Task: estimate the r2SCANh result for Mg₂₄Zn₄Ni₃SnO₃₂ [I4/mmm, no. 139].
Answer: calculated SOC-corrected band gap 1.66 eV, D_calc 4.50 g/cc and signed distance to the hull of all other phases (positive above) 75 meV atom⁻¹

Task: estimate the r2SCAN+rVV10 result for RbScCl₃ [P6₃/mmc, no. 194].
Answer: V/N 26.2 Å³/atom